Crystal; Symmetry; System; Method; Result
rhombohedral InGaAsP; R3m, #160; -; r2SCAN+rVV10; heat of formation -0.4 eV/atom
triclinic ZnP4O11 (zinc ultraphosphate); P-1, #2; -; r2SCAN meta-GGA; heat of formation -2.2 eV/atom
LaRh3Ga2; P6/mmm; (11-20) surface; r2SCAN meta-GGA; surface energy γ 1.7 J m-2
AgAl3As2Se2; P-4m2; -; r2SCAN+rVV10; heat of formation -0.6 eV/atom